Calculated properties

r2SCAN+rVV10 gives Y3N2 [R-3m] (remark: metallic, and in good metals electrons carry most of the heat) a K/μ of 2.07, a longitudinal sound velocity v_L of 5.61 km s⁻¹, a v_t of 3.04 km s⁻¹, a mean acoustic wave velocity of 3.39 km s⁻¹, a Debye temperature T_D of 383 K and a minimum lattice thermal conductivity κ_min of 0.93 W m⁻¹ K⁻¹.

r2SCAN+U predicts that YCoFeO5 [P2_1/c] has an energy separation to the next valence band of the same spin of 0.00 eV.

r2SCAN meta-GGA gives ordered CaGa0.2Al0.8Si [P-6m2] a DOS at E_F of 0.38 per eV per atom.

r2SCAN meta-GGA gives Ra2CeAmO6 [Fm-3m] an absolute value of the spin moment μ_S at the Am site (SOC included) of 4.33 μB.

r2SCAN meta-GGA predicts that ScPtAl4Ge2 [R-3m] has a real permittivity ε′ at 633 nm of 12 and an ε_2 at 633 nm of 26.

r2SCAN meta-GGA gives Hf2TiIn3 [Cmmm] a DOS at E_F of 0.51 per eV per atom.

r2SCAN meta-GGA predicts that InF3 (indium trifluoride) [Im-3] has an energy above the hull (EAH) of 7 meV atom⁻¹, a cohesive energy per atom of 4.06 eV atom⁻¹ and a density of 4.44 g/cm3. Experiment gives InF3 (R-3c) a cohesive energy of 4.31 eV per atom (heats of formation). Experiment gives InF3 (hexagonal, R-3c) a density of 4.39 g/cm³ (298 K).

r2SCAN meta-GGA predicts that the Mössbauer hyperfine parameters of 119Sn in Heusler Rh2CuSn [Fm-3m] has a Sn isomer shift relative to CaSnO3 or SnO2 of 1.30 mm/s and a Sn quadrupole splitting of 0.00 mm/s.

r2SCAN meta-GGA predicts that Ba3SiS5 [I4/mcm] has a r²SCAN energy gap without spin-orbit interaction of 2.58 eV.

r2SCAN meta-GGA predicts that Sc3Ni2RhSn3 [P-62m] has an imaginary part of the interband dielectric function at 0.5 eV of 2.1, an imaginary part of the interband dielectric function at 0.75 eV of 6.2, an imaginary part of the interband dielectric function at 1 eV of 19, an imaginary part of the interband dielectric function at 1.25 eV of 20, an imaginary part of the interband dielectric function at 1.5 eV of 21 and an imaginary part of the interband dielectric function at 2 eV of 27.

r2SCAN meta-GGA gives MgGa4Al [P-6m2] a mean net atomic charge of Mg from Bader analysis of 1.56 e, a mean net atomic charge of Ga from Bader analysis of -0.58 e and a mean net atomic charge of Al from Bader analysis of 0.74 e.

r2SCAN meta-GGA gives Ca3NiPd2Pt6 [R-3m] a V/N of 17.9 Å3/atom.

r2SCAN meta-GGA predicts that K2IrO4 [C2/m] has a magnetic moment of 0.00 Bohr magnetons per atom.

r2SCAN meta-GGA predicts that Y3AgGa2 [P-3m1] has a DOS at E_F of 0.54 per eV per atom.

r2SCAN meta-GGA gives YSc3(BO3)4 [P-1] a conduction-band effective mass of 1.90 m₀.

r2SCAN meta-GGA gives Ir2Al5 [P6_3/mmc] a dip position in the reflection spectrum of 740 nm and a reflectivity at the dip wavelength of 39 %.

r2SCAN+U gives LiFeF6 [P42nm] a mean Bader atomic volume of lithium of 3.0 Å3, a mean Bader atomic volume of iron of 5.6 Å3 and a mean Bader atomic volume of fluorine of 13.8 Å3.

r2SCAN meta-GGA gives ilmenite silver metaantimonate a ΔH_f of -1.13 eV atom⁻¹.

r2SCAN+rVV10 gives CuSnOS [P4/nmm] a lightness (L*) of 41, a CIE a* of -3, a b* coordinate in CIELAB colour space of -15 and a C* (CIELAB color) of 15.

r2SCAN meta-GGA predicts that MgCu4In [F-43m] has a Cu-3d N(E_F) per eV per Cu atom of 0.13, an In-5s N(E_F) per eV per In atom of 0.059 and an In-5p N(E_F) per eV per In atom of 1.04.

r2SCAN+rVV10 gives C12H6Br4O4S [C2/c] a ΔH_f of -0.20 eV atom⁻¹.

r2SCAN meta-GGA gives Ba2Mg6Al3 [P-62m] an elastic tensor component C11 of 52.6 GPa, an elastic tensor component C12 of 20.7 GPa, an elastic tensor component C13 of 23.8 GPa, an elastic tensor component C33 of 49.5 GPa and an elastic tensor component C44 of 19.1 GPa.

r2SCAN shifted to the HSE06 gap predicts that CmVS3 [Pnma] has a refractive index extrapolated to infinite wavelength of 3.42, a clamped-ion dielectric permittivity ε(∞) of 11.7, a refractive index n (λ = 589 nm) of 3.31, a Δn (long-wavelength limit) of 0.219, a birefringence at 589 nm of 0.894 and a direct absorption onset at α = 1 μm⁻¹ of 0.89 eV.

r2SCAN meta-GGA predicts that Gd2Ru2Ir3B4 [Fmmm] has a DOS at E_F of 0.47 per eV per atom.